First-principles data

Within HSE06 on r2SCAN geometries, an In atom (bonded to 4 O and 1 H; to 5 O without the defect; 1.97 Å from the defect) at an O vacancy holding one H (charge -1; as H on metal; the missing O was bonded to 1 In and 2 Zn; nearest metals Zn at 1.9 Å, In at 2.2 Å, Zn at 2.4 Å, Ga at 3.0 Å and Zn at 3.5 Å) in a-InGaZnO4 (remark: such values missed their lab check, which had only other elements; a learned potential made the glass; metals trap two of the electrons, and in HSE06 such forms are almost never as stable as charge +1) is found to have an indium-115 quadrupolar coupling C_Q of -173 MHz.